* tetragonal Zr2Pt2AlSb (space group I-42d, tetragonal): r²SCAN rms vibrational amplitude of zirconium along a single axis at T = 298 K 0.063 angstrom, rms vibrational amplitude of platinum along a single axis at T = 298 K 0.065 angstrom, rms vibrational amplitude of aluminum along a single axis at T = 298 K 0.075 angstrom, rms vibrational amplitude of antimony along a single axis at T = 298 K 0.066 angstrom
* Ca2CoWO6 (space group P21/c), at 300 K: r²SCAN+U lattice thermal conductivity along the a axis 4.6 W m-1 K-1, κL,b 4.3 W m-1 K-1, lattice thermal conductivity along [001] 4.8 W m-1 K-1
* chalcopyrite cadmium silicon diarsenide, CB electrons: r²SCAN with spin–orbit coupling maximum PF/τ at 300 K 11 ×10¹⁰ W/(m K² s), maximum PF/τ at 600 K 40 ×10¹⁰ W/(m K² s), maximum PF/τ at 900 K 79 ×10¹⁰ W/(m K² s)
* monoclinic niobium oxydibromide (NbOBr2) (space group C2, monoclinic): r²SCAN+rVV10 r.m.s. amplitude of vibration of bromine parallel to the a axis at 298 K 0.104 angstrom, rms displacement u_rms of Br along [010] at T = 298 K 0.127 angstrom, root mean square atomic displacement (Br, ∥ c, 298 K) 0.098 angstrom
* tetragonal magnesium germanium diphosphide (MgGeP2) (space group P-4m2, tetragonal): r²SCAN maximum longitudinal piezoelectric modulus e 0.10 C m⁻², highest longitudinal piezoelectric charge constant d 1.1 pC/N, maximum shear piezoelectric response d_shear 1.9 pC/N, hydrostatic piezoelectric strain coefficient (magnitude) 0.0 pC/N, maximum longitudinal g coefficient 10.9 mV m/N, largest squared thickness coupling factor 0.1 %
* arsenolamprite (arsenic): r²SCAN with spin–orbit coupling (remark: The undoped crystal's own electrons and holes change the coefficient by 10 μV/K or more up to 10¹⁹ per cm³ at 300 K, up to 10¹⁹ at 600 K and up to 10²⁰ at 900 K, and the second set's often at heavier doping and lower temperature too. Those values, of which some even have their sign reversed, hang on the gap, and on giving electrons and holes the same relaxation time. r2SCAN usually makes a gap too narrow. HSE06 gives these bands a gap of 0.28 eV) intrinsic Seebeck coefficient at 300 K with DOS scattering -76 μV K⁻¹, intrinsic Seebeck coefficient at 600 K with DOS scattering -62 μV K⁻¹, intrinsic Seebeck coefficient at 900 K with DOS scattering -48 μV K⁻¹
* Ba2AlTaO6 (space group Fm-3m), holes: HSE06 with spin–orbit coupling thermopower at 300 K for a doping level of 1e+18 cm⁻³ 736 μV K⁻¹, thermopower at 300 K for a doping level of 1e+19 cm⁻³ 538 μV K⁻¹, thermopower at 300 K for a doping level of 1e+20 cm⁻³ 341 μV K⁻¹, thermopower at 300 K for a doping level of 1e+21 cm⁻³ 159 μV K⁻¹
* triclinic SbPS (space group P1, triclinic): r²SCAN+rVV10 and r²SCAN maximum longitudinal piezoelectric modulus e 0.51 C m⁻², highest longitudinal piezoelectric charge constant d 22.1 pC/N, maximum shear piezoelectric response d_shear 39.3 pC/N, hydrostatic piezoelectric strain coefficient (magnitude) 13.6 pC/N, maximum longitudinal g coefficient 187 mV m/N, largest squared thickness coupling factor 7.3 %
* B2 nickel beryllide: r²SCAN Ni-projected mean phonon frequency 222 cm⁻¹, Be-projected mean phonon frequency 486 cm⁻¹
* ZrGeO4 (space group I41/amd), at 300 K: r²SCAN phonon frequency below which 50% of the heat is carried for a grain size of 100 nm 120 cm⁻¹, phonon frequency below which 90% of the heat is carried for a grain size of 100 nm 270 cm⁻¹
* orthorhombic La2WN4 (space group Fddd, orthorhombic): r²SCAN formation energy -1.41 eV atom⁻¹
* rhombohedral PtSnSi (space group R-3m, rhombohedral): r²SCAN superconducting Tc for a Coulomb pseudopotential of 0.10 3.3 K, superconducting Tc for a Coulomb pseudopotential of 0.16 1.7 K
* hexagonal GaAlTe2 (space group P-6m2, hexagonal), at T = 300 K: r²SCAN+rVV10 median mean free path of heat-carrying phonons 96 nm, thermal-conductivity-weighted median phonon group velocity 1.8 km s⁻¹, median lifetime of heat-carrying phonons 44 ps
* K2NiF4-type Rb2MgF4, at T = 300 K: r²SCAN κ_lat 3.4 W m-1 K-1, phonon thermal conductivity of the isotopically pure crystal 3.4 W m-1 K-1, κph with boundary scattering for 100 nm grains 2.5 W m-1 K-1, lattice thermal diffusivity αL 1.5 mm²/s, constant-volume volumetric heat capacity ρc_v 2.29 MJ/(m³ K), anharmonic phonon line width in % of frequency (heat-capacity-weighted average) 3.4
* tetragonal Cd5OS4 (space group I-4m2, tetragonal), at T = 300 K: r²SCAN phonon frequency below which 50% of the heat is carried for a grain size of 100 nm 49 cm⁻¹, phonon frequency below which 90% of the heat is carried for a grain size of 100 nm 118 cm⁻¹
* orthorhombic TaRuP (space group Pnma, orthorhombic): r²SCAN r.m.s. amplitude of vibration of phosphorus parallel to the a axis at 298 K 0.060 angstrom, rms displacement u_rms of P along [010] at T = 298 K 0.057 angstrom, root mean square atomic displacement (P, ∥ c, 298 K) 0.059 angstrom